| compound | symmetry | case | theory | work function [eV] |
|---|---|---|---|---|
| In2GeTe4 | #121 | (001) face, a half-occupied layer of Ge termination above 2 Te | r2SCAN+rVV10 | 4.62 |
| SrLa3Cr4O12 | Cm | (11-1) surface, ending in 2 O over 2 Cr, 2 O and SrLa | DFT (r2SCAN) | 5.69 |
| Ti5Si2C3 MAX phase | - | (0001) face, Si termination above Ti and C | DFT (r2SCAN) | 5.03 |
| Ni2O5P | #141 | (103) face, O termination above O, Ni and O | DFT (r2SCAN) | 6.98 |
| PtBaAsO6 | #149 | (10-11) face, O termination above O and Pt | DFT (r2SCAN) | 5.62 |
| HfZr2NiRh2Al3 | Amm2 | (011) surface, ending in Al over ZrNiAl, Al, Rh and Zr | DFT (r2SCAN) | 4.13 |
| Ga4NiLu | #63 | (112) face, Ga termination above Ni | DFT (r2SCAN) | 4.30 |
| Pd5MgTe | #123 | (100) face, Pd3Te termination above MgPd2 | DFT (r2SCAN) | 4.77 |
| SnInTi6 | #38 | (100) face, Ti3In termination above Ti3Sn | DFT (r2SCAN) | 4.26 |
| B2 RhHo | - | (100) face, a half-occupied layer of Rh termination above Ho | DFT (r2SCAN) | 3.62 |
| BiAg3Ca4 | #166 | (10-11) face, Ca termination above Ag | DFT (r2SCAN) | 2.75 |
| Pt4YCaSi4 | #99 | (100) face, YPt2Si2 termination above CaPt2Si2 | DFT (r2SCAN) | 4.36 |
| In7Pt2La | #139 | (103) face, a half-occupied layer of La termination above In | DFT (r2SCAN) | 3.47 |
| CuCa3Sr | #11 | (10-1) face, Ca termination above Ca and Sr | DFT (r2SCAN) | 2.69 |
| InPdLa | #189 | (11-21) face, PdIn termination above La | DFT (r2SCAN) | 3.68 |
| Co4Zr4Ge7 | #139 | (110) face, a half-occupied layer of Ge termination above Ge | DFT (r2SCAN) | 4.78 |